Computed values

Y₅Cu₄Al (P4/mmm, No. 123) | DFT-r2SCAN | cell volume per atom 21.3 Å³/atom
InCr2Te4 (Fd-3m) | r2SCAN+rVV10 | In 5s PDOS per atom integrated over occupied states 1.2 | In 5s-band center vs. EF (occupied states) -6.50 eV | In 5p PDOS per atom integrated over occupied states 1.7 | Cr 3d PDOS per atom integrated over occupied states 4.8 | Cr 3d-band center vs. EF (occupied states) -2.61 eV | Te 5s PDOS per atom integrated over occupied states 1.7